Task: estimate the HSE06+D3 result for a 2D form of yttrium triiodide [R-3] (1 layer).
Answer: mean distance to the nearest neighbour 3.028 Å, height between the outermost atoms 3.513 Å and lattice constant a 7.612 Å

Task: estimate the r²SCAN result for the (101) surface of InPt2Sc3 [P4/mmm] (12.6 Å film).
Answer: mean distance to the nearest neighbour 2.752 Å, distance between the film's outermost nuclei 11.29 Å and shortest distance between two atoms 2.578 Å

Task: estimate the HSE06 result for the (10-10) surface of AlIrF6 [R-3] (4.3 Å film).
Answer: mean distance to the nearest neighbour 1.801 Å, distance between the film's outermost nuclei 5.409 Å and shortest distance between two atoms 1.646 Å

Task: estimate the r²SCAN result for the (10-11) surface of discandium carbide [R-3m] (14.1 Å film).
Answer: mean distance to the nearest neighbour 2.234 Å, distance between the film's outermost nuclei 12.69 Å and shortest distance between two atoms 2.153 Å

Q: What does HSE06 give for the (010) surface of Sr2ScSbO6 [P21/c] (5.7 Å film)?
A: The mean distance to the nearest neighbour is 2.011 Å, the distance between the film's outermost nuclei is 4.833 Å and the shortest distance between two atoms is 1.889 Å.

Q: What does r²SCAN give for the (11-20) surface of WTa2N3 [P-6m2] (5.8 Å film)?
A: The mean distance to the nearest neighbour is 2.094 Å, the distance between the film's outermost nuclei is 4.208 Å and the shortest distance between two atoms is 2.032 Å.

Q: What does HSE06 give for the (001) surface of ZrCu2S3 [C2/m] (12.8 Å film)?
A: The mean distance to the nearest neighbour is 2.325 Å, the distance between the film's outermost nuclei is 11.81 Å and the shortest distance between two atoms is 2.254 Å.

Q: What does HSE06 give for the (001) surface of CuAuSeS3 [P21/m] (7.6 Å film)?
A: The mean distance to the nearest neighbour is 2.201 Å, the distance between the film's outermost nuclei is 5.622 Å and the shortest distance between two atoms is 2.058 Å.

Q: What does HSE06+D3 give for a 2D form of InAuTe2 [Pccm] (4 layers)?
A: The mean distance to the nearest neighbour is 2.640 Å, the height between the outermost atoms is 18.59 Å and the mean spacing of the layers is 5.152 Å.

Q: What does r²SCAN give for the (100) surface of Cu2BaSi [Pmmn] (6.2 Å film)?
A: The mean distance to the nearest neighbour is 2.566 Å, the distance between the film's outermost nuclei is 5.309 Å and the shortest distance between two atoms is 2.353 Å.

Task: estimate the r²SCAN result for the (010) surface of ZnCd5O6 [C2/m] (9.8 Å film).
Answer: mean distance to the nearest neighbour 2.208 Å, distance between the film's outermost nuclei 8.054 Å and shortest distance between two atoms 2.054 Å

Task: estimate the r²SCAN result for the (110) surface of Zr4FeAg [P4/mcc] (9.2 Å film).
Answer: mean distance to the nearest neighbour 2.662 Å, distance between the film's outermost nuclei 8.405 Å and shortest distance between two atoms 2.410 Å

Q: What does r²SCAN give for the (100) surface of Cu2AuMg [I4/mmm] (5.8 Å film)?
A: The mean distance to the nearest neighbour is 2.628 Å, the distance between the film's outermost nuclei is 4.088 Å and the shortest distance between two atoms is 2.550 Å.

Q: What does r²SCAN give for the (0001) surface of TiMo4 [R-3m] (13.6 Å film)?
A: The mean distance to the nearest neighbour is 2.614 Å, the distance between the film's outermost nuclei is 12.18 Å and the shortest distance between two atoms is 2.458 Å.

Q: What does r²SCAN give for the (010) surface of Pt5Ta [Cmmm] (17.7 Å film)?
A: The mean distance to the nearest neighbour is 2.720 Å, the distance between the film's outermost nuclei is 15.54 Å and the shortest distance between two atoms is 2.682 Å.

Q: What does r²SCAN give for the (100) surface of Mo2WNb [Immm] (6.3 Å film)?
A: The mean distance to the nearest neighbour is 2.562 Å, the distance between the film's outermost nuclei is 4.858 Å and the shortest distance between two atoms is 2.453 Å.

Task: estimate the r²SCAN result for the (0001) surface of Mn3C2 [R-3c] (4.4 Å film).
Answer: mean distance to the nearest neighbour 1.875 Å, distance between the film's outermost nuclei 3.792 Å and shortest distance between two atoms 1.850 Å

Task: estimate the r²SCAN result for the (010) surface of W3Nb4 [Cm] (8.0 Å film).
Answer: mean distance to the nearest neighbour 2.631 Å, distance between the film's outermost nuclei 6.422 Å and shortest distance between two atoms 2.509 Å

Task: estimate the PBEsol result for the (010) surface of AgTeI [C2/m] (6.3 Å film).
Answer: mean distance to the nearest neighbour 2.693 Å, distance between the film's outermost nuclei 4.726 Å and shortest distance between two atoms 2.630 Å

Q: What does r2SCAN+D3(BJ) give for a 2D form of Sn2S3Se [Cm] (1 layer)?
A: The mean distance to the nearest neighbour is 2.592 Å, the height between the outermost atoms is 3.075 Å, the lattice constant a is 3.700 Å and the lattice constant b is 6.399 Å.

Q: What does r²SCAN give for the (100) surface of Fe5Rh [C2/m] (8.6 Å film)?
A: The mean distance to the nearest neighbour is 2.473 Å, the distance between the film's outermost nuclei is 7.234 Å and the shortest distance between two atoms is 2.427 Å.

Task: estimate the r²SCAN result for the (110) surface of MgScZr2 [P4mm] (6.7 Å film).
Answer: mean distance to the nearest neighbour 3.030 Å, distance between the film's outermost nuclei 4.631 Å and shortest distance between two atoms 2.982 Å

Q: What does r²SCAN give for the (100) surface of NbTi2CN2 [I4mm] (7.6 Å film)?
A: The mean distance to the nearest neighbour is 2.056 Å, the distance between the film's outermost nuclei is 6.185 Å and the shortest distance between two atoms is 1.990 Å.

Task: estimate the r²SCAN result for the (010) surface of CdHg4SSe4 [Imm2] (6.5 Å film).
Answer: mean distance to the nearest neighbour 2.591 Å, distance between the film's outermost nuclei 4.800 Å and shortest distance between two atoms 2.502 Å